DFT results

With HSE06, we obtain for the Agᵢ defect in corundum (Al₂O₃) (charge 0, spin 1/2, about C3 symmetry, nucleus: O with 4 Al at 1.92 to 2.11 Å and 1 Ag at 2.27 Å, 4.03 Å from the atom with the most spin, mean of 3 alike) (remark: this charge is never the stable one) a ¹⁷O A-tensor eigenvalue of smallest magnitude of -3.37 MHz, a principal component of A(¹⁷O) with the second-largest magnitude of -3.89 MHz, a largest-magnitude principal value of the ¹⁷O hyperfine tensor of -7.00 MHz and a core contribution to the ¹⁷O Fermi contact term of 0.24 MHz.
Calculations on Sn_Hf-Al_Hf in monoclinic HfO₂ (charge 0, spin 1/2, about C1 symmetry, nucleus: O with 1 Al at 2.11 Å, 1 Hf at 2.28 Å and 1 Sn at 2.28 Å, with the most spin) with HSE06 (remark: a lower, rearranged state exists) yield a ¹⁷O A-tensor eigenvalue of smallest magnitude of 79.3 MHz, a principal component of A(¹⁷O) with the second-largest magnitude of 80.2 MHz, a largest-magnitude principal value of the ¹⁷O hyperfine tensor of -307 MHz and a core contribution to the ¹⁷O Fermi contact term of 111 MHz.